{"compound": "trigonal SrNpVO6", "space_group": "P312, No. 149", "method": "r²SCAN+U", "nearest neighbours (V–O) [Å]": 1.94, "nearest neighbours (Np–O) [Å]": 2.06, "nearest neighbours (Sr–O) [Å]": 2.54}